compound, symmetry, system, method, result
C₃H₉ClSi, "P2₁/m, No. 11", +1% biaxial strain in the (100) plane, r2SCAN+D3(BJ), effective mass of electrons 0.54 m_0
YAgAl, "P6̄m2, No. 187", -, PET-OMat-S (machine-learned potential), isotropic shear modulus μ (Hill approximation) 39.23 GPa; isotropic Young's modulus in the Voigt–Reuss–Hill (VRH) scheme 99.23 GPa; energy relative to the Imm2 phase 21.91 meV atom⁻¹; Poisson's ratio ν_H in the Hill approximation 0.265; isotropic aggregate V_P 4.657 km s⁻¹; transverse sound velocity v_t of the polycrystalline aggregate 2.635 km s⁻¹